{"formula": "VTiSi4", "sg": "Amm2", "xc": "PBE", "volume [Å³/atom]": 14}
{"formula": "As3N5", "sg": "Imm2", "case": "+2.4% biaxial strain in the (100) plane", "xc": "SevenNet-0 (machine-learned potential)", "volume [Å³/atom]": 13}
{"formula": "Y2MoN2O2", "sg": "P-6m2", "case": "at 2.5 GPa", "xc": "CHGNet 0.3.0 (machine-learned potential)", "volume [Å³/atom]": 14}
{"formula": "Al4W9Ti3", "sg": "C2", "xc": "MACE-MPA-0 (machine-learned potential)", "volume [Å³/atom]": 16}
{"formula": "VSeTe", "sg": "P-6m2", "xc": "rev-vdW-DF2", "volume [Å³/atom]": 22}
{"formula": "ordered Sn0.25Ge0.5625Si0.1875", "sg": "P3m1", "case": "+1.5% uniaxial strain along [0001]", "xc": "PET-OMAD-S (machine-learned potential)", "volume [Å³/atom]": 25}
{"formula": "SbSc2BN4", "sg": "Cm", "case": "at 5 GPa", "xc": "PBEsol", "volume [Å³/atom]": 11}
{"formula": "O1-NiO2", "sg": "P-3m1", "case": "+1% biaxial strain in the (0001) plane", "xc": "LDA", "volume [Å³/atom]": 9}